Q: What does HSE06@PBE give for a nanosheet of ordered Cd0.75Zn0.25F2?
A: The electron affinity is 4.20 eV.

Task: estimate the HSE06 result for a nanosheet of MoSSe (+2% in-plane uniaxial strain perpendicular to the shortest lattice vector) (remark: doubtful).
Answer: electron affinity 4.34 eV

Task: estimate the PBEsol result for a nanosheet of GaIn5Se6 (biaxial in-plane strain ε = -1.5%) (remark: doubtful).
Answer: electron affinity 4.21 eV

Task: estimate the r²SCAN result for a nanosheet of SnGeS2Se2 (-2% uniaxial strain along the shortest lattice vector).
Answer: electron affinity 5.45 eV

Q: What does PBEsol give for a nanosheet of Bi2Te3 (biaxial in-plane strain ε = +1%)?
A: The electron affinity is 4.59 eV.

Q: What does PBEsol give for a nanosheet of Mo3S4Te2 (-1.6% uniaxial strain along the shortest lattice vector) (remark: doubtful)?
A: The electron affinity is 3.44 eV.

Task: estimate the PW91 result for a nanosheet of Sn2SiGeSe8 (biaxial in-plane strain ε = +4.8%).
Answer: electron affinity 5.95 eV

Task: estimate the HSE06@PBE result for a nanosheet of GeBiSbTe4 (remark: doubtful).
Answer: electron affinity 4.53 eV

Q: What does r²SCAN give for a sheet of LiAlCl4 (on the lattice of LiGaCl4)?
A: The electron affinity is 2.82 eV.

Q: What does PBEsol give for a nanosheet of Sc5SbSe9 (remark: doubtful)?
A: The electron affinity is 4.66 eV.

Task: estimate the PBE+D3(BJ) result for a nanosheet of BiSb3Se2Te4 (biaxial in-plane strain ε = +0.5%).
Answer: electron affinity 4.44 eV

Task: estimate the PBE0@PBE result for a sheet of W2Se3Te (+0.75% uniaxial strain in its plane, at right angles to a shortest lattice vector) (remark: doubtful).
Answer: electron affinity 3.24 eV